First-principles data

* Ga5BAs6 (Pmm2), Si replacing As (site 4 of 4), 1 in 12: MACE-MPA-0 (machine-learned potential) energy of substitution 1.1 eV
* Ga3AlP3As (Amm2), In replacing Al, 1 in 4: DFT (PBE) energy of substitution 0.9 eV
* SnGe2N4 (Imma), O replacing N (next to 3 Ge and 1 Sn), 1 in 16: r2SCAN meta-GGA (remark: doubtful: it includes the strain energy of another functional's geometry) energy of substitution -1.8 eV
* chalcopyrite ZnSiAs2, Sb replacing Si, 1 in 8: r2SCAN meta-GGA energy of substitution 1.6 eV
* HfZr2CN2 (P3m1), Sn replacing Zr (next to 6 N), 1 in 8: PET-OMat-S (machine-learned potential) energy of substitution 6.0 eV
* Cd4ZnS3Se2 (Cm), Cl replacing S (site 1 of 3), 1 in 9: DFT (PBEsol) energy of substitution 0.6 eV
* GaAl2N3 (P3m1), P replacing N (site 5 of 6), 1 in 24: DFT (PBE) energy of substitution 3.2 eV
* TiNbCN (R3m), Zr substituting for Ti, 1 in 7: DFT (PBE) energy of substitution 0.2 eV
* WMoO6 (Amm2), vanadium replacing Mo, 1 in 4: DFT (PBE) energy of substitution 0.9 eV
* Sb4Se3Te3 (P-1), Pb replacing Sb (site 1 of 2), 1 in 12: rVV10 energy of substitution -0.3 eV
* BaAlSiH (P3m1), Sn replacing Al, under +0.5% of biaxial strain in the (0001) plane (on the ordered crystal's own axes), 1 in 9: PET-OMAD-S (machine-learned potential) energy of substitution 0.5 eV
* PdPtGe (Cm), Pb replacing Ge (next to 4 Pd and 5 Pt), 1 in 9: r2SCAN meta-GGA (remark: doubtful: it includes the strain energy of another functional's geometry) energy of substitution 1.7 eV
* Ta2W2CN3 (Cmm2), Hf replacing W, 1 in 8: DFT (PBEsol) (remark: doubtful: it includes the strain energy of another functional's geometry) energy of substitution -3.0 eV
* TiSn2Se6 (P-3m1), Sb replacing Sn, 1 in 8: DFT-LDA (remark: doubtful: it includes the strain energy of another functional's geometry) energy of substitution 0.6 eV
* K2Be2AsP (P-6m2), Ge replacing As, 1 in 4: DFT-LDA (remark: doubtful: it includes the strain energy of another functional's geometry) energy of substitution 2.0 eV
* Hf4CN2 (I4/mmm), S replacing N, 1 in 10: SevenNet-l3i5 (machine-learned potential) energy of substitution 1.3 eV
* CoNi3Al4 (Im-3m), B substituting for Al, 1 in 16: PET-OMat-S (machine-learned potential) energy of substitution 2.2 eV
* calcite-type AlBO3 (R-3c), Zn replacing B, 1 in 8: SevenNet-l3i5 (machine-learned potential) energy of substitution 5.9 eV
* Cs2SeBr6 (Fm-3m), Sr substituting for Cs, 1 in 8: DFT (PBE) (remark: doubtful: it includes the strain energy of another functional's geometry) energy of substitution -0.7 eV
* Sc3B5As8 (Pm), Se substituting for As (site 8 of 8), 1 in 16: PBE+rVV10L (remark: doubtful: it includes the strain energy of another functional's geometry) energy of substitution -0.6 eV
* NbWS4 (P-6m2), Ta replacing Nb, 1 in 4: PBE+D3(BJ) energy of substitution 0.0 eV
* SiGe (R-3m), Mg replacing Ge, 1 in 14: optB88-vdW (remark: doubtful: it includes the strain energy of another functional's geometry) energy of substitution 1.3 eV
* TiCoPt2Al2 (Amm2), W substituting for Ti, 1 in 6: DFT (PBE) energy of substitution 2.2 eV
* Pb3ZrTi2O9 (P4mm), Sb replacing Pb (site 3 of 3), 1 in 6: DFT (PBE) (remark: doubtful) energy of substitution 1.6 eV
* hexagonal Ge2Sb2Te5 (P-3m1), Hf substituting for Sb, 1 in 8: PET-OMat-S (machine-learned potential) (remark: doubtful: it includes the strain energy of another functional's geometry) energy of substitution -1.6 eV
* Au2P3 (C2/m), Cd replacing Au (2-fold site), 1 in 12: revPBE+D3(BJ) (remark: doubtful: it includes the strain energy of another functional's geometry) energy of substitution 0.6 eV
* Ga3AsSb2 (P3m1), Zn substituting for Ga (next to 3 As and 1 Sb), 1 in 12: DFT (PBEsol) energy of substitution 0.3 eV
* ReRu3 (P63/mmc), Mo substituting for Re, 1 in 6: MACE-MPA-0 (machine-learned potential) energy of substitution 0.0 eV
* Si4Ge3Sn (P3m1), Sb substituting for Sn, 1 in 4: MACE-MPA-0 (machine-learned potential) energy of substitution 0.2 eV
* NbMo3CN3 (P3m1), Se substituting for N (site 2 of 3), 1 in 12: DFT (PBEsol) energy of substitution 3.9 eV
* rutile (TiO2), W replacing Ti, 1 in 8: DFT (PBEsol) (remark: doubtful) energy of substitution 3.7 eV
* HfZrSi2O8 (I-4m2), Al replacing Si (site 1 of 2), 1 in 6: DFT (PBEsol) energy of substitution 2.9 eV